Computed values

* GaN(10-10), with one OH on each top Ga and one H on each top N, recoil ejection of Ga(OH) from the surface, kick along the outward normal to the group Ga(OH) as a whole, which has 3 Ga-N bonds to the surface and whose Ga lies 2.15 Å below the highest atom, 0.99 nm² cell at 0 K: r²SCAN molecular dynamics (remark: not checked against measurements) outward translational energy of desorbed Ga(OH) (estimated, 12.06 eV recoil) 0.75 eV, outward translational energy of desorbed Ga(OH) (estimated, 13.25 eV recoil) 2.29 eV
* a-In–Ga–Zn–O with cation ratio In:Ga:Zn = 2:1:2, O atom (bonded to 1 In, 1 Ga and 2 Zn; to 1 Ga and 2 Zn without the defect; 2.96 Å from the defect) at an O vacancy holding two H (charge +2; as one H on metal and a hydroxyl; the missing O was bonded to 1 In, 1 Ga and 1 Zn; nearest metals Ga at 1.7 Å, In at 2.3 Å, Zn at 2.4 Å, In at 3.3 Å and Zn at 3.4 Å): LAK on r²SCAN geometries (remark: such values missed their lab check; a learned potential made the glass) oxygen-17 quadrupolar coupling C_Q -2.10 MHz
* wurtzite CdSe (space group P63mc), interstitial Pd: DD-RSH-CAM (remark: a lower state may be missing; a further charge may be stable; a charge may not be stable; this method missed its lab check) most positive stable charge state 2 e
* the reaction TaF5* + Si* → TaF4* + SiF* on Si-terminated TaSi2(10-12) precovered with 11.8 Si per nm², 1.53 nm² cell: harmonic transition-state theory on r²SCAN+rVV10//rev-vdW-DF2 (remark: the same calculation in rev-vdW-DF2 missed its lab check on clean surfaces' barriers; the surface itself rearranges; the barrier may be too low, as DFT didn't follow the whole path; DFT didn't follow the whole path; may be too fast, as any rise to the separated fragments isn't counted) log10 of the forward rate constant in site⁻¹ s⁻¹ at 200 °C and unit coverages 1.9, log10 of the forward rate constant in site⁻¹ s⁻¹ at 300 °C and unit coverages 3.7, log10 of the forward rate constant in site⁻¹ s⁻¹ at 400 °C and unit coverages 5.0
* bare 2×2 adatom–rest-atom reconstructed (111) face of Si, surface Si atom (bonded to 3 Si, and to S of the adsorbate; 0.2 Å above the adsorbate-free surface's top heavy atom) beside reacted H2S (split into SH (on Si) and H (on Si)), 0.65 nm⁻² coverage: PBEsol ΔSCF on r²SCAN+rVV10 geometries (remark: its lab check passed, but had no case like this; the real surface's full reconstruction is left out; other products may be lower) EB(Si 2p3/2) (adsorbate-free surface E_vac = 0, calibrated to one experimental line) 104.92 eV, silicon 2p3/2 core-electron binding energy shift (ΔCEBE) from the same level in the substrate 0.69 eV
* low-density a-InGaZnO4 model with ρ = 5.24 g·cm⁻³, O vacancy holding one H (charge 0; as H on metal; the missing O was bonded to 2 In and 2 Zn; nearest metals Zn at 1.8 Å, Zn at 2.0 Å, Ga at 3.3 Å, In at 3.3 Å and In at 3.4 Å): DFT-HSE06 (remark: not checked against measurements; a learned potential made the glass; it may ionize in a larger cell) energy above the average of the two neighbouring charge states (positive values indicate a form that is never stable) 1.24 eV
* LaF3 (0001) surface, ligand transfer F* + HCl → Cl* + HF, which hands Cl to a top La atom (originally bonded to 9 F), 1.33 nm² slab cell: ωB97M-V//r²SCAN+rVV10 (remark: not checked against measurements) energy of the most strongly bound state found relative to the separated reactants -0.97 eV, ΔE_rxn from the most strongly bound state found to the separated products 0.75 eV
* nitrogen on the oxygen site near the interface of a-Al2O3 on a-InGaZnO4, a-InGaZnO4 side, 2.7 Å from interface 2, local coordination 1 Ga + 2 In + 1 Zn: DFT-HSE06 (remark: one site in one model; the defect moves or rebonds away from this site) net spin magnetic moment in charge state +5 0.00 μB, length of the shortest bond formed by the N atom, with O, charge state +5 1.220 Å, IAO partial charge on N (charge state +5) 0.39 e
* Q³ α-cristobalite SiO2(101) surface (4.9 SiOH nm⁻²), band of the Si-O stretch of OH bonded to Si (the higher in wavenumber of 2 such; one mode per cell) at the reacting site after the step Mg-O-H* + Hf(NMe2)4 → Mg-O-Hf(NMe2)3* + HNMe2 (earlier: MgCp2 binds at O-H and loses Cp as CpH, then H2O replaces the grafted group's Cp with OH, releasing CpH), 1.6 nm² per periodic cell: rev-vdW-DF2 (remark: such values missed their lab check in r2SCAN+rVV10; the product may have lower forms) ω_harm 962 cm-1
* hydrogen at an interstitial site near the junction of orthorhombic-phase Hf0.5Zr0.5O2(100) and amorphous Al2O3, 1.4 Å deep in the amorphous Al2O3 measured from interface #1, number of bonds: 1 to O for charge +1 e, 1 to Hf and 1 to Zr for charge -1 e: DFT-HSE06 (remark: one site in one model; its depth differs with its charge; this method missed its lab check; includes rebonding) offset ΔQ of the potential energy minima in the configuration coordinate diagram, +1/-1 8.5 amu^½ Å
* bare Ir(111) surface, band of the symmetric C-H stretch of CH3 bonded to Al (one mode per cell) at the reacting site before the step Cl* + AlMe2* → AlMe2Cl (earlier: AlMe2Cl monomer dissociates at its bond to Cl), 1.0 nm² per periodic cell: r²SCAN+rVV10 (remark: such values missed their lab check in r2SCAN+rVV10) ω_harm 3006 cm-1, Morse-estimated fundamental ν01 2879 cm-1, harmonic wavenumber with deuterium substituted for hydrogen 2156 cm-1
* monoclinic HfO2 (space group P21/c), Sr on Hf's site next to W on Hf's site, charge +1, spin 1/2, about C1 symmetry, nucleus: Sr with 7 O at 2.33 to 2.47 Å, part of the defect, 2.37 Å from the atom with the most spin: DFT-HSE06 (remark: this charge is never the stable one) ⁸⁷Sr QCC (eQV_zz/h) -68.5 MHz, asymmetry of the EFG tensor 0.81, spin-up minus spin-down electron count in the atom's Voronoi cell 0.017 electrons, local s-channel spin population (PAW-sphere projection) 0.007 electrons, Np↑ − Np↓ in the atom's PAW sphere 0.010 electrons, d-orbital spin population in the atom's PAW sphere 0.009 electrons